{"compound": "clean (110) surface of molybdenum", "system": "MoCl5 adsorbed on a full inhibitor layer of pentanenitrile (bound by BuCN → C5H8N* + ½ H2; 2.6 per nm²), less one molecule per cell,, 1.54 nm² periodic slab, gas held at 10 Pa", "method": "transition-state theory on rev-vdW-DF2//r²SCAN+rVV10", "remark": "not checked against measurements; with estimated vibrations", "log10(θ) at adsorption-desorption equilibrium for the intact molecule, 400 °C, reactions ignored": 0.0}
{"compound": "clean (0001) surface of ruthenium", "system": "bis(ethylcyclopentadienyl)ruthenium adsorbed on a full inhibitor layer of diethyl sulfide (bound by Et2S → C2H5S* + C2H5*; 2.5 per nm²), 1.57 nm² periodic slab, gas held at 10 Pa", "method": "transition-state theory on optB88-vdW//r²SCAN+rVV10", "remark": "not checked against measurements; with estimated vibrations", "log10(θ) at adsorption-desorption equilibrium for the intact molecule, 250 °C, reactions ignored": -5.4}
{"compound": "amorphous SiO2 with 4.1 OH per 100 Å² of surface", "system": "(2,4-dimethylpentadienyl)(ethylcyclopentadienyl)ruthenium adsorbed, 1.45 nm² periodic slab, gas held at 10 Pa", "method": "transition-state theory on rev-vdW-DF2//r²SCAN+rVV10", "remark": "not checked against measurements; one patch of a glass that a learned potential made; the slab has a lower form", "log10(θ) at adsorption-desorption equilibrium for the intact molecule, 250 °C, reactions ignored": -4.5}
{"compound": "amorphous Ta2O5 with 4.7 OH per 100 Å² of surface", "system": "H2O adsorbed on a full inhibitor layer of bis(dimethylamino)dimethylsilane (bound by SiMe2(NMe2)2 + H* → SiC4H12N* + C2H7N; 3.1 per nm²), 1.27 nm² periodic slab, gas held at 10 Pa", "method": "transition-state theory on r²SCAN+rVV10", "remark": "this method missed its lab check on layers' densities and losses; one patch of a glass that a learned potential made; the slab has a lower form", "log10(θ) at adsorption-desorption equilibrium for the intact molecule, 250 °C, reactions ignored": -5.2}
{"compound": "amorphous HfO2 with 6.7 OH per 100 Å² of surface", "system": "HfCl4 adsorbed on a full inhibitor layer of 3-hexyne (bound by hexyne + H* → C6H11*; 2.5 per nm²), less one molecule per cell,, 1.19 nm² periodic slab, gas held at 10 Pa", "method": "transition-state theory on r²SCAN+rVV10", "remark": "not checked against measurements; one patch of a glass that a learned potential made; with estimated vibrations", "log10(θ) at adsorption-desorption equilibrium for the intact molecule, 250 °C, reactions ignored": 0.0}
{"compound": "amorphous Si3N4 with 4.3 NH2 and 4.3 NH per nm²", "system": "MoO2Cl2 adsorbed on a full inhibitor layer of 1,2-ethanedithiol (bound by ethanedithiol + NH2* → C2H5S2* + NH3; 3.4 per nm²), 1.16 nm² cell, gas at 10 Pa", "method": "transition-state theory on r²SCAN+rVV10", "remark": "not checked against measurements; one patch of a glass that a learned potential made; the reference layer relaxed to a lower form; the slab has a lower form; with estimated vibrations", "log10(θ) at adsorption-desorption equilibrium for the intact molecule, 400 °C, reactions ignored": -8.9}
{"compound": "clean TiN (100) facet", "system": "trichloro(cyclopentadienyl)hafnium adsorbed, 1.16 nm² periodic slab, gas held at 10 Pa", "method": "transition-state theory on rev-vdW-DF2//r²SCAN+rVV10", "remark": "not checked against measurements", "log10(θ) at adsorption-desorption equilibrium for the intact molecule, 250 °C, reactions ignored": 0.0}
{"compound": "native oxide of tungsten, modeled as amorphous WO3 with 4.1 OH per nm²", "system": "HfCl4 adsorbed on a full inhibitor layer of acetic acid (bound by AcOH + OH* → C2H3O2* + H2O; 3.4 per nm²), less one molecule per cell,, 1.46 nm² periodic slab, gas held at 10 Pa", "method": "transition-state theory on HSE06-D3(BJ)//r²SCAN+rVV10", "remark": "not checked against measurements; a structure isn't fully relaxed; one patch of a glass that a learned potential made; with estimated vibrations", "log10(θ) at adsorption-desorption equilibrium for the intact molecule, 250 °C, reactions ignored": -0.1}
{"compound": "hydroxylated ZrO2(-111) in the monoclinic phase, with 4.5 bridging OH/nm²", "system": "MoO2Cl2 adsorbed on a full inhibitor layer of acetylacetone (enol) (bound by Hacac + OH* → C5H7O2* + H2O; 3.0 per nm²), 1.33 nm² periodic slab, gas held at 10 Pa", "method": "transition-state theory on optB88-vdW//r²SCAN+rVV10", "remark": "not checked against measurements; with estimated vibrations", "log10(θ) at adsorption-desorption equilibrium for the intact molecule, 400 °C, reactions ignored": -9.1}
{"compound": "bare W(110)", "system": "bis(cyclopentadienyl)ruthenium adsorbed, 1.13 nm² cell, gas at 10 Pa", "method": "transition-state theory on r²SCAN+rVV10", "remark": "crowded by its periodic images; the adsorbed molecule has a nearly broken bond", "log10(θ) at adsorption-desorption equilibrium for the intact molecule, 250 °C, reactions ignored": 0.0}
{"compound": "clean (111) surface of copper", "system": "bis(ethylcyclopentadienyl)ruthenium adsorbed on a full inhibitor layer of CF3COOH (bound by CF3COOH → C2O2F3* + ½ H2; 6.1 per nm²), 1.48 nm² periodic slab, gas held at 10 Pa", "method": "transition-state theory on rev-vdW-DF2//r²SCAN+rVV10", "remark": "not checked against measurements; the adsorbed precursor is ionized, so this holds only at about one per cell; with estimated vibrations", "log10(θ) at adsorption-desorption equilibrium for the intact molecule, 250 °C, reactions ignored": -6.8}
{"compound": "amorphous Al2O3 with 7.2 OH per 100 Å² of surface", "system": "HfCl4 adsorbed on a full inhibitor layer of acetic acid (bound by AcOH + OH* → C2H3O2* + H2O; 5.4 per nm²), 1.11 nm² periodic slab, gas held at 10 Pa", "method": "transition-state theory on ωB97M-V//r²SCAN+rVV10", "remark": "not checked against measurements; one patch of a glass that a learned potential made; the reference layer relaxed to a lower form; the slab has a lower form; with estimated vibrations", "log10(θ) at adsorption-desorption equilibrium for the intact molecule, 250 °C, reactions ignored": 0.0}